Calculated properties

Calculations on a C-for-Ge substitution in orthorhombic GeSi₅ (No. 38) (1/12 substitution) with GFN1-xTB (tight binding) yield a computed largest energy gap near the Fermi level of 0.247 eV and a computed gap between the highest occupied and lowest unoccupied levels of 0.247 eV.
Calculations on monoclinic indium gallium aluminum phosphide InGa₄AlP₆ (No. 5) with HSE yield a computed largest energy gap near the Fermi level of 2.283 eV and a computed gap between the highest occupied and lowest unoccupied levels of 2.283 eV.
With rMS-RPBEl, we obtain for purple plague (AuAl₂) (No. 225) an electronic density of states near the Fermi level (within about 0.4 eV) of 0.296 states/eV per atom.
With r²SCAN, we obtain for a Ti-for-Cu substitution in C16 Al₂Cu (x_Ti = 25%) a cell parameter a of 6.063 angstrom, a unit cell dimension c of 5.008 angstrom, an average bond length at the dopant site (10 nearest neighbors) of 2.663 angstrom and a ΔV_atom/V_atom of 6.537 %.
With r²SCAN, we obtain for a neutral Au-on-Ag antisite defect (site 1 of 2) in tetragonal Au₁₂Ag₃Ga intermetallic (No. 123) (calculated in a cell of 32 atoms) a mean radial shift ⟨Δr⟩ of the defect's first neighbours (negative if inward) of 0.004 angstrom and a maximum atomic displacement in the host lattice of 0.007 angstrom.
With HISS, we obtain for the (010) surface of TaW3Mo4 (Immm) (8.9 Å film) (remark: doubtful: it includes the strain energy of another functional's geometry) a specific surface energy of 3.7 J/m2.
With HISS, we obtain for the (001) face of orthorhombic IrAg₂Zn₈ intermetallic (No. 71) (film 11.3 angstroms in thickness) (remark: doubtful: it includes the strain energy of another functional's geometry) a specific surface energy of 1.0 J/m2.
Calculations on a Sr-for-Rb substitution (site 2 of 2) in monoclinic rubidium thorium tin sulfide Rb₂ThSnS₄ (No. 10) (1/8 substitution) with r2SCAN+rVV10 yield an energy of substitution of 0.0 eV.
With MS0, we obtain for the (010) surface of PBr5 (Pbcm) (8.8 Å film) an E_vac − E_CBM of 4.0 eV.
Calculations on trigonal SrH₂S₂ (No. 164) with DFT-LDA yield a cell volume per atom of 20 Å3/atom.
Calculations on alpha-TiAu with MS-B86bl (remark: doubtful: it includes the strain energy of another functional's geometry) yield an enthalpy of formation of -0.5 eV per atom.
Calculations on the (10-10) face of hexagonal Ti₂Sn intermetallic (No. 194) (film 8.1 angstroms in thickness) with PET-OMAD-S (machine-learned potential) yield a specific surface energy of 1.8 J/m2.